Simulation summary

Crystal; System; Functional; Remark; Initial-state O 1s binding-energy shift (relative to its element's mean in the defect-free film) [eV]; Initial-state O 1s binding-energy shift (relative to the same atom without the defect) [eV]
InGaZnO4 in the amorphous phase; "O atom (bonded to 1 In, 1 Ga and 1 Zn; 2.44 Å from the defect) at an O vacancy holding two H (charge 0; as two H on metals; the missing O was bonded to 1 In, 1 Ga and 1 Zn; nearest metals Ga at 1.9 Å, Zn at 2.3 Å, In at 2.5 Å, Ga at 2.8 Å and Ga at 3.1 Å)"; r2SCAN meta-GGA; "not checked against measurements; a learned potential made the glass; includes a lasting rearrangement of the glass; with the core hole its sign may differ"; -0.18; -0.05
amorphous 4:1:1 indium-gallium-zinc oxide; "O atom (bonded to 2 Ga and 1 Zn; to 1 In, 2 Ga and 1 Zn without the defect; 3.74 Å from the defect) at an O vacancy (charge +2; the missing O was bonded to 2 In and 1 Ga; nearest metals In at 2.1 Å, In at 2.2 Å, Ga at 2.2 Å, In at 3.2 Å and In at 3.9 Å)"; r2SCAN meta-GGA; "not checked against measurements; a learned potential made the glass; without the cell's charged background, about 0.2 eV higher per unit of positive charge; with the core hole its sign may differ"; 0.12; 0.24